Simulation summary

Q: What does v2-sregTM give for Ir substituting for Al in Al [I4/mmm] (6.25% Ir)?
A: The density of states within about 0.4 eV of the Fermi level is 0.403 states/eV per atom.

Q: What does DFT (PBEsol) give for Co_Pd in PdTiTe₄ [P3̄m1, No. 164] (substitution level 1/4)?
A: The density of states within about 0.4 eV of the Fermi level is 0.554 states/eV per atom.

Task: estimate the r2SCAN+D3(BJ)-ATM result for Pd5Sn2 [Ibam].
Answer: density of states within about 0.4 eV of the Fermi level 0.361 states/eV per atom

Q: What does DFT (PBEsol) give for Hg_In (next to 1 As and 5 Sb) in In₇As₃Sb₄ [C2/m, No. 12] (substitution level 1/21)?
A: The density of states within about 0.4 eV of the Fermi level is 0.496 states/eV per atom.